{"compound": "adsorbed CH2CHC(O)CHCCHC on Rh(111)", "method": "rev-vdW-DF2", "shortest bond from adsorbate C to surface Rh [Å]": 1.94, "shortest bond from adsorbate O to surface Rh [Å]": 2.04, "longest C-C bond length within the adsorbate [Å]": 1.47, "C-O bond length within the adsorbate [Å]": 1.31}